First-principles data

PBEsol gives Ag2ZnSiS2Te2 (Cm, no. 8) a formation energy of -0.3 eV/atom. r2SCAN predicts that CuIn2BiSe2 (I-4m2, no. 119) has a formation energy of -0.3 eV/atom. PET-OMAD-S (machine-learned potential) gives ZnMgSe2 (Pmc21) a formation energy of -0.9 eV/atom. r2SCAN gives Ni4Cu3Ag2 (Imm2, no. 44) (remark: doubtful: it includes the strain energy of another functional's geometry) a formation energy of 0.2 eV/atom. SevenNet-l3i5 (machine-learned potential) predicts that Co2Pt2Ni3 (Cm) has a formation energy of -0.1 eV/atom. PBEsol predicts that Gd4SnPTe2 (Imma, no. 74) (ordered C2/m structure with 62% unlike-atom pairs) has a formation energy of -1.3 eV/atom. r2SCAN predicts that TiPtSi (P63mc, no. 186) has a formation energy of -1.0 eV/atom. PBEsol gives NbMoNi2Co4 (Cmmm, no. 65) a formation energy of -0.1 eV/atom. MACE-MPA-0 (machine-learned potential) gives HfTaCoSi2 (I-4m2, no. 119) a formation energy of -0.2 eV/atom. GAM predicts that GaBiS2 (R-3m) has a formation energy of -0.3 eV/atom. WC predicts that SiC2N4 (Pn-3m) has a formation energy of -0.2 eV/atom. rev-vdW-DF2 predicts that K2PdBr6 (R-3, no. 148) has a formation energy of -1.2 eV/atom.